Calculated properties

formula & symmetry & system & theory & remark & result \\
\hline
L12 Pt3Sn & - & Y at the Sn position, sublattice concentration 1/8 & rVV10 & doubtful: it includes the strain energy of another functional's geometry & ΔE_sub -2.64 eV \\
Co2Ni3Al3 & Amm2, no. 38 & - & SOGGA11 & doubtful: it includes the strain energy of another functional's geometry & heat of formation -0.41 eV per atom \\
ε-InSe & P-6m2, no. 187 & 2D form, thickness of 2 layers & GLLB-SC & - & orientationally averaged effective hole mass (harmonic average) 3.072 mₑ \\
Sc2Hf2Co3 & R-3m & - & DFT-r2SCAN & - & DOS within ~0.2 eV of E_F 0.362 states/eV per atom \\
In6PAs4Sb & P3m1, no. 156 & neutral As monovacancy (site 2 of 4), pure-element reservoirs, 36-atom supercell & r2SCAN+D3(BJ)-ATM & doubtful & E_f 2.86 eV \\
LaCoNiAs2 & Cmme, no. 67 & Ga at the As position (4-fold site), sublattice concentration 1/12 & DFT-r2SCAN & - & ΔE_sub 0.87 eV \\
chalcopyrite CuAlSe2 & I-42d, no. 122 & Ru at the Al position, sublattice concentration 1/10 & DFT-HSE06 & - & total spin magnetic moment of the cell 1 Bohr magnetons; max. atomic spin moment m_s 0.717 Bohr magnetons \\
Rb2AgVSe4(100) slab & Fddd, no. 70 & 4.4 Å slab & r2SCAN+rVV10 & - & net spin moment 0.25 Bohr magnetons per atom \\
fcc VH2 & - & - & HSE12 & - & DOS within ~0.4 eV of E_F 0.373 states/eV per atom \\
Cu2HfS3(100) slab & P2_1/m, no. 11 & 12.1 Å slab & HSE12s+SOC & - & CBM depth below vacuum 4.09 eV \\
ordered In0.5Al0.5P & Pmm2, no. 25 & neutral O interstitial, pure-element reservoirs, 24-atom supercell & LAK & doubtful: it includes the strain energy of another functional's geometry & E_f -2.15 eV \\
CaAgBi(10-10) slab & P6_3mc, no. 186 & 4.2 Å slab & DFT-r2SCAN & - & mean nearest-neighbour distance 2.879 Å; separation of the film's two opposite outermost atomic planes 2.640 Å; shortest nearest-neighbor distance 2.742 Å \\
NbPdSi(10-10) slab & P-62m, no. 189 & 3.7 Å slab & DFT (LDA) & - & DOS within ~0.2 eV of E_F 0.694 states/eV per atom \\
Mg3Zn4O7 & Imm2, no. 44 & In at the Mg position (site 2 of 2), sublattice concentration 1/6 & DFT-r2SCAN & - & lattice parameter a 3.262 Å; lattice parameter b 22.80 Å; c-axis length 4.581 Å; mean dopant-site bond length (CN = 4) 2.107 Å; relative change in volume per atom 3.063 % \\
Ni2Mn3O8 & C2/m, no. 12 & - & DFT-HSE06 & - & calculated largest energy gap near the Fermi level 2.995 eV; calculated occupied-unoccupied gap 2.995 eV; max. atomic spin moment m_s 2.720 Bohr magnetons \\
Hf2ZrIn3 & - & (010) thin film, ~13 Å thick ({110} of the parent tetragonal lattice), outermost In replaced by Ga & HSEsol+SOC & - & workfunction 3.85 eV \\
CrMnCoSi & F-43m, no. 216 & neutral Cr-on-Co antisite, 32-site supercell & r2SCAN+rVV10 & doubtful: the run may have ended in a false, metastable or unconverged electronic or spin state & DOS within ~0.4 eV of E_F 0.450 states/eV per atom; spin polarization ratio near the Fermi energy 29.63 %; total spin magnetic moment of the cell 60.94 Bohr magnetons; max. atomic spin moment m_s 3.527 Bohr magnetons \\
V2WRh & P4/mmm & (110) surface, 4.3 Å film & HISS+SOC & doubtful: it includes the strain energy of another functional's geometry & surface formation energy 2.64 J/m2 \\
CaO3 & Aea2, no. 41 & - & optB88-vdW & - & m_e* 1.38 mₑ \\
ordered Cd0.2Zn0.8S & Cm, no. 8 & neutral S monovacancy (site 2 of 5), pure-element reservoirs, 30-atom supercell & r2SCAN+rVV10 & - & E_f 3.70 eV \\
Ni6CoPt & P-6m2 & - & DFT-r2SCAN & - & B_0 220 GPa \\
NbVSb4 & Cm, no. 8 & Ta at the Nb position, sublattice concentration 1/6 & optB88-vdW & - & DOS within ~0.4 eV of E_F 0.352 states/eV per atom \\
tetragonal rutile VO2 & - & - & DFT-r2SCAN & - & DOS within ~0.2 eV of E_F 0.455 states/eV per atom; spin polarization ratio near the Fermi energy 100 %; max. atomic spin moment m_s 0.960 Bohr magnetons \\
Pd8AgZn2(100) slab & C2/m, no. 12 & 19.6 Å slab & DFT (LDA) & - & workfunction 4.84 eV \\
Ca3Au2Zn9 & C2/m, no. 12 & neutral Ca monovacancy (next to 2 Au and 14 Zn), 28-site supercell & DFT-HSE06 & - & DOS within ~0.4 eV of E_F 0.331 states/eV per atom \\
Ta2Si & I4/mcm, no. 140 & Er at the Ta position, sublattice concentration 1/16 & DFT-r2SCAN & - & DOS within ~0.4 eV of E_F 0.553 states/eV per atom; spin polarization ratio near the Fermi energy -1.60 %; total spin magnetic moment of the cell 3.009 Bohr magnetons; max. atomic spin moment m_s 2.969 Bohr magnetons \\
SnSb3 & Pmm2, no. 25 & Bi at the Sb position (next to 2 Sb and 4 Sn), sublattice concentration 1/24 & r2SCAN+SOC & doubtful: it includes the strain energy of another functional's geometry & ΔE_sub 0.03 eV \\
orthorhombic CuGeO3 & - & 2D form, 1-layer-thick film & rVV10 & not the ground state & ionization potential 6.35 eV \\
cubic ZnTe & - & Re at the Zn position, sublattice concentration 1/16 & AM05 & - & total spin magnetic moment of the cell 0.997 Bohr magnetons; max. atomic spin moment m_s 0.584 Bohr magnetons \\
double perovskite La2NiPtO6(010) slab & - & 8.5 Å slab & DFT-r2SCAN & - & net spin moment 0.27 Bohr magnetons per atom \\
InCrO3 & Pnma & (100) surface, 8.0 Å film & DFT-PBEsol & not the ground state & workfunction 4.68 eV \\
Y5SnSe4(100) slab & I4/m, no. 87 & 13.7 Å slab & DFT-r2SCAN & - & calculated energy gap 0.00 eV \\